DFT results

CuPt-ordered In0.5Ga0.5As in R3m, rhombohedral; DFT (PBEsol); lowest optical phonon frequency at Γ (imaginary shown as negative) 45.84 cm^-1
AsGeSe, freestanding sheet; PBE+D3(BJ); formation energy from the elements 0.0 eV atom⁻¹
trigonal lead germanide PbGe3 in P3m1, trigonal; r2SCAN meta-GGA; density ρ 6.508 g cm⁻³; average distance from each atom to its closest neighbor 2.538 Å; unit cell dimension a 4.220 Å; length of lattice vector c 7.033 Å; average nearest-neighbor distance at the 4-coordinate Pb site 2.679 Å
GeSeSnTe, freestanding sheet; rSCAN (remark: doubtful); E_vac − E_VBM 4.0 eV